Task: estimate the PBEsol result for Sr₂ZrTiO₆ (space group Pmm2).
Answer: E_f -3.3 eV/atom

Experimentally, ZrO2 (baddeleyite, P21/c) has a formation enthalpy of -1097.5 kJ/mol (298.15 K).
Task: estimate the PBEsol result for rutile-type zirconium oxide.
Answer: E_f -3.5 eV/atom

Q: What does PBEsol give for Ir2PtCoSi4 (space group Pm)?
A: The E_f is -0.7 eV/atom.

Q: What does PBE give for YbTlSSe (space group R3m) (remark: doubtful)?
A: The E_f is -1.1 eV/atom.

Q: What does r2SCAN give for PdNi₃Si₄ (space group R3) (remark: doubtful: it includes the strain energy of another functional's geometry)?
A: The E_f is -0.3 eV/atom.

Q: What does PBEsol give for CaHgC₂O₆ (space group R-3)?
A: The E_f is -1.7 eV/atom.

Task: estimate the r2SCAN+rVV10 result for MoSn2S3Se3 (space group Cm).
Answer: E_f -0.5 eV/atom

Task: estimate the SevenNet-0 (machine-learned potential) result for GeSi5N8 (space group Pm).
Answer: E_f -1.0 eV/atom

Q: What does PET-MAD-S 1.6 (machine-learned potential) give for ZrWS₄ (space group Pc)?
A: The E_f is -1.0 eV/atom.

Task: estimate the PBEsol result for KPCO (space group R3m).
Answer: E_f -0.6 eV/atom

Task: estimate the PBE result for ScIrSi₃ (space group I4mm).
Answer: E_f -0.6 eV/atom

Task: estimate the PBE result for Hf₂Mo₅N₇ (space group C2/m) (remark: doubtful).
Answer: E_f -0.5 eV/atom